Relaxed structures from a DFT study of Ge on B's site at the B core of the 30° Shockley partial in BAs (F-43m)

They can include metastable forms and reference structures, such as a clean host or a free molecule. Learned potentials proposed many of the starting structures, and made any amorphous part.

The defect in the dipole's cell (As288B287Ge, charge +1), relaxed in r2SCAN:
576
Lattice="18.0959 -16.6167 0.8433 17.1672 16.6167 -0.6945 0 0 13.5337" pbc="T T T"
As 10.554 7.945 -0.27
B 12.531 8.626 -0.169
B 24.257 8.64 -0.209
B 14.579 3.102 -0.058
As 14.529 5.173 -0.114
As 20.397 5.178 -0.092
B 16.484 5.863 -0.092
B 22.335 5.877 -0.136
As 16.468 7.934 -0.104
As 22.318 7.938 -0.145
B 18.422 8.623 -0.099
As 12.557 10.71 -0.149
As 18.43 10.694 -0.076
B 14.532 11.394 -0.085
B 20.381 11.382 -0.095
As 18.507 2.413 -0.02
B 20.441 3.11 -0.046
As 14.585 13.469 -0.016
As 20.408 13.453 -0.039
B 16.557 14.169 0.008
As 16.66 -0.353 0.087
B 12.799 0.332 0.077
B 18.589 0.341 0.065
B 22.636 -2.406 0.215
As 10.906 -0.387 0.152
B 10.94 -2.471 0.256
B 9.052 -5.301 0.403
As 9.054 -3.281 0.398
As 26.443 -3.096 0.358
As 7.09 -5.935 0.5
B 26.646 -5.183 0.455
B 5.18 -2.474 0.609
As 5.229 -0.372 0.743
Ge 28.667 -2.357 0.765
B 3.346 0.352 0.829
As 34.781 -0.353 0.975
B 32.865 0.357 1.023
As 3.548 2.435 1.008
B 5.553 3.11 1.083
As 28.875 -0.06 1.205
As 5.594 5.188 1.156
B 29.116 3.199 1.305
As 29.139 5.247 1.328
B 7.581 5.851 1.319
B 25.248 5.918 1.448
B 9.566 8.655 1.387
As 9.649 2.364 1.498
As 27.163 2.571 1.503
As 11.565 5.167 1.494
As 23.32 5.197 1.543
As 13.521 7.936 1.54
As 25.238 7.965 1.453
As 21.431 2.422 1.646
B 11.608 3.089 1.563
B 23.356 3.13 1.584
As 17.471 5.173 1.61
B 13.531 5.86 1.557
B 19.417 5.864 1.6
As 19.398 7.931 1.588
B 15.486 8.625 1.583
B 21.343 8.621 1.559
As 15.502 10.701 1.61
As 21.344 10.683 1.577
B 17.464 11.392 1.627
As 8.095 -0.564 1.748
As 25.392 -0.285 1.747
B 21.526 0.351 1.727
As 15.575 2.41 1.66
B 17.519 3.103 1.659
As 17.508 13.466 1.69
B 19.464 14.163 1.679
B 17.754 -13.471 1.847
As 13.747 -0.362 1.803
As 19.595 -0.348 1.759
B 9.905 0.313 1.81
B 15.677 0.34 1.769
As 15.795 -14.165 1.858
As 17.798 -11.399 1.908
B 19.761 -10.713 1.925
As 19.775 -8.638 1.949
B 15.865 -7.941 1.947
As 15.848 -5.875 1.934
B 17.794 -5.184 1.922
As 17.746 -3.114 1.872
B 13.837 -2.432 1.886
B 19.688 -2.42 1.868
B 13.917 -10.691 1.961
As 13.919 -8.63 1.978
B 21.739 -7.953 1.991
As 21.727 -5.875 1.973
B 11.945 -5.209 1.992
B 23.689 -5.177 2.034
As 11.913 -3.143 1.95
As 23.623 -3.093 1.974
B 25.564 -2.354 2.029
As 25.691 -8.667 2.138
B 10.022 -7.977 2.081
As 10.015 -5.929 2.087
B 8.071 -2.569 2.08
As 27.673 -5.859 2.208
B 6.119 -5.253 2.216
B 27.134 0.629 2.204
As 6.132 -3.201 2.252
B 29.682 -5.239 2.398
B 6.348 0.317 2.412
As 2.389 -0.36 2.504
As 29.822 -3.183 2.631
B 31.769 -2.433 2.555
B 0.472 0.352 2.554
As 31.918 -0.342 2.709
B 30.057 0.402 2.828
As 6.556 2.385 2.768
As 30.092 2.494 2.952
B 28.166 5.932 3.043
B 8.578 3.026 3.093
As 8.578 5.135 3.057
As 26.201 5.31 3.143
B 10.554 5.848 3.15
As 10.555 7.945 3.117
B 26.197 3.312 3.16
B 22.342 5.875 3.247
As 22.321 7.937 3.238
B 12.535 8.613 3.225
B 24.265 8.63 3.175
As 12.62 2.4 3.304
As 24.32 2.466 3.283
B 14.574 3.099 3.328
B 20.449 3.108 3.336
As 14.527 5.171 3.27
As 20.402 5.177 3.29
B 16.483 5.861 3.292
As 16.468 7.933 3.279
B 18.423 8.624 3.284
As 12.559 10.689 3.258
As 18.433 10.695 3.307
B 14.532 11.393 3.308
B 20.386 11.385 3.287
As 20.422 13.458 3.341
B 18.611 0.343 3.444
B 24.356 0.373 3.391
As 18.514 2.413 3.362
As 14.604 13.472 3.397
B 16.565 14.17 3.408
As 18.706 -14.174 3.527
As 16.679 -0.352 3.466
As 22.469 -0.333 3.458
B 12.741 0.331 3.481
B 20.681 -13.476 3.551
B 14.861 -13.448 3.582
As 14.886 -11.383 3.633
As 20.733 -11.404 3.617
B 16.834 -10.7 3.612
As 16.842 -8.631 3.634
B 18.795 -7.945 3.637
As 18.779 -5.874 3.624
B 14.868 -5.188 3.626
B 20.732 -5.185 3.645
As 14.825 -3.121 3.579
As 20.677 -3.113 3.59
B 10.926 -2.459 3.644
B 16.759 -2.423 3.552
B 22.616 -2.404 3.617
As 10.809 -0.394 3.556
B 22.71 -10.724 3.679
As 11.003 -8.643 3.749
As 22.73 -8.641 3.699
B 12.944 -7.946 3.683
As 12.93 -5.886 3.672
B 24.705 -7.954 3.794
As 24.707 -5.857 3.759
B 9.027 -5.237 3.792
As 9.015 -3.17 3.79
As 26.701 -3.037 3.792
As 7.089 -5.931 3.884
B 26.685 -5.142 3.851
B 5.209 -2.478 3.99
B 27.221 0.586 4.016
As 5.345 -0.391 4.101
B 28.74 -2.381 4.187
B 3.418 0.343 4.184
As 34.761 -0.352 4.387
As 28.985 -0.3 4.433
B 32.84 0.358 4.442
As 3.562 2.429 4.383
B 5.56 3.105 4.455
As 5.599 5.187 4.534
As 27.21 2.533 4.731
B 29.132 3.213 4.663
As 29.144 5.253 4.706
B 7.583 5.852 4.7
B 9.566 8.658 4.773
As 9.622 2.353 4.888
B 11.595 3.079 4.949
As 11.56 5.16 4.879
As 23.316 5.2 4.936
B 13.53 5.851 4.944
B 25.245 5.926 4.865
As 13.523 7.926 4.927
As 25.236 7.97 4.86
B 21.342 8.619 4.941
As 25.519 -0.273 5.012
As 15.579 2.409 5.04
As 21.426 2.424 5.039
B 17.521 3.103 5.04
B 23.349 3.133 4.978
As 17.472 5.172 4.992
B 19.417 5.863 4.981
As 19.398 7.93 4.97
B 15.488 8.621 4.967
As 15.506 10.696 4.994
As 21.341 10.68 4.962
B 17.469 11.39 5.01
B 15.687 0.34 5.138
B 21.508 0.352 5.137
As 17.521 13.464 5.074
B 19.476 14.162 5.06
B 17.752 -13.469 5.238
As 13.764 -0.361 5.166
As 19.584 -0.348 5.163
B 9.797 0.3 5.247
As 15.793 -14.166 5.252
As 17.798 -11.397 5.294
B 13.919 -10.687 5.342
B 19.761 -10.709 5.31
As 19.778 -8.634 5.333
B 15.866 -7.94 5.331
As 15.848 -5.874 5.319
B 17.792 -5.183 5.307
As 11.916 -3.143 5.326
As 17.743 -3.114 5.259
As 23.673 -3.08 5.338
B 13.84 -2.432 5.263
B 19.683 -2.42 5.258
As 13.921 -8.628 5.362
B 21.744 -7.946 5.374
As 21.737 -5.867 5.354
B 11.947 -5.209 5.37
B 23.703 -5.165 5.413
B 25.641 -2.34 5.375
As 25.694 -8.664 5.52
B 10.022 -7.977 5.455
As 10.017 -5.93 5.451
B 8.045 -2.562 5.547
As 27.675 -5.857 5.592
B 6.115 -5.259 5.603
As 6.119 -3.21 5.651
B 29.66 -5.193 5.768
As 29.701 -3.102 5.873
B 31.702 -2.428 5.926
As 8.036 -0.559 5.913
As 2.421 -0.361 5.866
B 6.235 0.335 5.852
B 0.505 0.353 5.92
As 31.812 -0.336 6.116
B 29.861 0.393 6.211
As 6.531 2.397 6.162
As 30.034 2.475 6.327
As 8.574 5.137 6.442
B 28.171 5.919 6.425
B 8.568 3.032 6.481
B 26.265 3.126 6.521
As 26.239 5.208 6.516
B 10.553 5.848 6.533
As 10.555 7.945 6.497
B 22.334 5.877 6.632
As 22.318 7.938 6.622
B 12.532 8.626 6.597
B 24.256 8.642 6.56
As 12.552 10.71 6.617
B 24.506 0.385 6.738
As 12.63 2.4 6.684
As 18.506 2.413 6.747
As 24.345 2.445 6.656
B 14.58 3.099 6.709
B 20.44 3.111 6.721
As 14.531 5.168 6.652
As 20.397 5.178 6.675
B 16.485 5.86 6.675
As 16.47 7.931 6.662
B 18.424 8.621 6.668
As 18.433 10.692 6.691
B 14.529 11.396 6.682
B 20.383 11.382 6.672
As 20.414 13.453 6.728
As 22.553 -0.335 6.817
B 12.799 0.331 6.843
B 18.589 0.342 6.832
As 14.585 13.473 6.752
B 16.559 14.169 6.776
As 18.718 -14.173 6.907
B 20.69 -13.478 6.929
B 16.75 -2.423 6.936
As 10.906 -0.387 6.919
As 16.66 -0.353 6.853
B 14.829 -13.465 6.967
As 14.873 -11.394 7.017
As 20.738 -11.404 6.997
B 16.827 -10.706 6.996
As 16.84 -8.634 7.017
B 18.795 -7.945 7.02
As 18.782 -5.873 7.006
B 14.862 -5.189 7.01
B 20.738 -5.182 7.025
As 14.817 -3.12 6.964
As 20.694 -3.108 6.966
B 10.939 -2.471 7.023
B 22.649 -2.405 6.984
B 22.713 -10.727 7.06
As 10.996 -8.644 7.133
As 22.732 -8.642 7.081
B 12.94 -7.95 7.067
As 12.923 -5.887 7.057
As 24.707 -5.855 7.141
B 24.705 -7.953 7.176
B 9.051 -5.3 7.17
B 26.68 -5.132 7.231
As 9.054 -3.281 7.165
As 26.685 -3.018 7.178
As 7.09 -5.934 7.268
B 5.183 -2.473 7.376
B 28.705 -2.37 7.539
As 5.231 -0.372 7.51
B 3.348 0.353 7.596
As 34.78 -0.353 7.741
B 32.864 0.358 7.789
As 3.55 2.436 7.775
B 5.554 3.111 7.849
As 28.854 -0.291 7.929
As 5.595 5.189 7.923
B 29.113 3.191 8.069
As 29.138 5.24 8.095
B 7.581 5.852 8.085
B 25.249 5.916 8.216
As 25.238 7.964 8.222
B 9.566 8.655 8.152
As 9.649 2.363 8.265
As 27.18 2.527 8.26
B 11.608 3.088 8.33
As 11.566 5.165 8.26
As 23.319 5.196 8.31
B 13.533 5.855 8.321
As 13.524 7.929 8.3
B 15.487 8.623 8.348
B 21.344 8.621 8.326
As 21.345 10.683 8.345
As 15.575 2.409 8.428
As 21.431 2.423 8.412
B 17.518 3.103 8.426
B 23.355 3.13 8.351
As 17.471 5.172 8.377
B 19.417 5.864 8.367
As 19.398 7.931 8.356
As 15.504 10.699 8.371
B 17.466 11.391 8.392
B 19.469 14.162 8.443
As 8.096 -0.564 8.515
As 19.594 -0.348 8.525
As 25.394 -0.291 8.516
B 15.676 0.34 8.536
B 21.525 0.351 8.492
As 17.516 13.466 8.45
As 15.796 -14.168 8.624
B 17.754 -13.471 8.614
As 17.744 -3.114 8.636
B 19.685 -2.42 8.63
As 13.747 -0.362 8.57
B 9.905 0.312 8.576
As 17.799 -11.399 8.675
B 13.913 -10.694 8.728
B 19.761 -10.712 8.691
As 13.918 -8.633 8.745
As 19.777 -8.637 8.715
B 15.864 -7.943 8.713
As 15.847 -5.876 8.7
As 21.732 -5.872 8.737
B 17.792 -5.184 8.687
As 11.912 -3.143 8.718
As 23.657 -3.094 8.723
B 13.836 -2.432 8.653
B 10.021 -7.975 8.848
B 21.741 -7.951 8.756
B 11.944 -5.209 8.759
B 23.694 -5.174 8.795
B 8.072 -2.569 8.848
B 25.611 -2.355 8.773
As 25.693 -8.665 8.902
As 10.014 -5.928 8.854
B 27.164 0.571 8.942
As 27.677 -5.861 8.965
B 6.12 -5.252 8.983
As 6.133 -3.201 9.02
B 29.665 -5.201 9.135
As 29.711 -3.116 9.186
B 6.349 0.316 9.179
B 31.72 -2.437 9.29
As 2.39 -0.36 9.27
B 0.472 0.353 9.318
As 31.909 -0.351 9.465
B 30.031 0.354 9.548
As 6.556 2.384 9.534
As 30.083 2.459 9.698
As 8.578 5.134 9.822
B 28.165 5.929 9.805
B 8.578 3.026 9.86
B 26.205 3.288 9.912
As 26.205 5.293 9.904
B 10.554 5.846 9.915
As 10.554 7.942 9.878
B 24.265 8.63 9.942
As 24.321 2.461 10.045
As 14.526 5.171 10.036
B 22.341 5.875 10.014
As 16.468 7.934 10.045
As 22.321 7.937 10.005
B 12.535 8.612 9.973
As 12.559 10.687 9.982
As 12.62 2.4 10.071
As 18.513 2.413 10.129
B 14.573 3.099 10.095
B 20.448 3.108 10.102
As 20.402 5.177 10.058
B 16.482 5.862 10.059
B 18.423 8.624 10.051
As 18.433 10.695 10.073
B 14.531 11.392 10.065
B 20.386 11.385 10.054
As 14.603 13.472 10.121
As 20.423 13.458 10.107
As 16.678 -0.352 10.233
As 22.466 -0.335 10.22
B 12.741 0.332 10.248
B 18.61 0.343 10.21
B 24.351 0.372 10.15
B 16.565 14.169 10.156
As 18.707 -14.174 10.293
B 14.851 -13.46 10.343
B 20.682 -13.477 10.317
As 14.824 -3.121 10.346
As 20.675 -3.115 10.344
B 16.758 -2.423 10.317
As 10.809 -0.394 10.324
As 14.88 -11.392 10.398
As 20.733 -11.404 10.383
B 16.831 -10.705 10.377
B 22.709 -10.726 10.445
As 16.84 -8.635 10.4
B 12.943 -7.948 10.449
B 18.793 -7.947 10.402
As 12.929 -5.887 10.439
As 18.777 -5.876 10.388
B 14.867 -5.189 10.392
B 20.73 -5.187 10.406
B 10.926 -2.458 10.411
B 22.613 -2.407 10.357
As 11.002 -8.645 10.514
As 22.729 -8.643 10.464
As 24.704 -5.861 10.521
As 26.689 -3.041 10.545
B 24.703 -7.957 10.559
B 9.027 -5.236 10.56
B 26.681 -5.146 10.605
As 9.015 -3.17 10.558
As 7.089 -5.931 10.652
B 5.21 -2.477 10.757
B 28.732 -2.392 10.85
B 27.223 0.563 10.767
As 5.344 -0.391 10.868
B 3.417 0.342 10.95
As 34.758 -0.354 11.148
As 3.561 2.428 11.15
As 28.985 -0.316 11.185
B 32.836 0.357 11.198
B 5.559 3.103 11.222
As 5.598 5.184 11.301
B 29.13 3.206 11.409
As 27.211 2.515 11.491
As 29.142 5.249 11.464
B 7.582 5.848 11.466
B 9.564 8.65 11.537
As 11.559 5.161 11.646
B 25.247 5.92 11.625
As 25.237 7.966 11.623
As 9.622 2.354 11.655
B 11.595 3.079 11.716
B 23.35 3.132 11.741
As 23.317 5.198 11.702
B 13.528 5.856 11.708
B 19.417 5.863 11.749
As 13.52 7.933 11.688
As 19.397 7.93 11.738
B 15.486 8.623 11.733
B 21.342 8.619 11.708
As 21.34 10.68 11.73
As 25.506 -0.278 11.771
As 15.578 2.41 11.808
As 21.426 2.423 11.804
B 17.521 3.103 11.807
As 17.471 5.173 11.759
As 15.504 10.698 11.756
B 17.466 11.39 11.775
As 17.514 13.464 11.834
B 19.471 14.162 11.825
As 13.764 -0.361 11.934
As 19.583 -0.349 11.928
B 15.687 0.34 11.906
B 21.507 0.35 11.901
As 15.791 -14.167 12.013
B 17.751 -13.471 12.002
As 17.744 -3.115 12.023
B 13.84 -2.432 12.03
B 19.684 -2.42 12.019
B 9.797 0.3 12.014
As 17.796 -11.399 12.06
B 13.917 -10.69 12.106
B 19.758 -10.711 12.076
As 13.92 -8.63 12.128
As 19.774 -8.637 12.099
B 21.739 -7.953 12.14
B 15.865 -7.942 12.097
As 15.847 -5.875 12.085
As 21.727 -5.874 12.118
B 11.947 -5.21 12.136
B 17.792 -5.184 12.072
As 11.917 -3.144 12.093
As 23.626 -3.091 12.081
B 25.568 -2.35 12.089
B 10.022 -7.978 12.22
As 10.017 -5.931 12.218
B 23.689 -5.177 12.171
As 25.691 -8.67 12.285
As 27.668 -5.867 12.345
B 8.044 -2.563 12.315
B 6.114 -5.259 12.37
As 6.118 -3.21 12.419
As 29.799 -3.189 12.426
B 29.672 -5.247 12.503
As 2.419 -0.361 12.631
B 6.235 0.335 12.619
B 31.743 -2.433 12.66
As 8.036 -0.559 12.679
B 0.502 0.351 12.684
As 31.817 -0.336 12.877
As 6.53 2.396 12.929
B 29.88 0.425 12.951
As 30.045 2.502 13.077
B 8.568 3.032 13.248
As 8.573 5.137 13.209
B 28.172 5.916 13.187
B 26.261 3.129 13.281
As 26.238 5.21 13.278
B 10.553 5.848 13.301
As 24.343 2.445 13.421
B 24.503 0.384 13.502
As 12.629 2.401 13.451
As 22.549 -0.335 13.583
As 18.715 -14.175 13.672
B 14.838 -13.456 13.729
B 20.688 -13.48 13.695
As 14.819 -3.12 13.73
As 20.686 -3.109 13.732
B 16.753 -2.423 13.702
As 14.876 -11.388 13.782
As 20.734 -11.408 13.764
B 16.829 -10.703 13.762
B 22.709 -10.734 13.826
As 22.723 -8.653 13.847
As 16.841 -8.633 13.784
B 12.94 -7.95 13.832
B 18.795 -7.945 13.787
As 12.924 -5.888 13.823
As 18.781 -5.873 13.773
B 14.863 -5.189 13.777
B 20.736 -5.183 13.792
As 10.997 -8.646 13.898
B 24.693 -7.974 13.943
As 24.678 -5.886 13.906
